Zr2AsN (P4/mmm), (110) surface, 7.6 Å film; r²SCAN (remark: doubtful); average DOS within approximately ±0.2 eV of the Fermi level: 0.510 states/eV per atom
MoPd3 (R-3m), (10-10) surface, 7.9 Å film; HISS; average DOS within approximately ±0.2 eV of the Fermi level: 0.584 states/eV per atom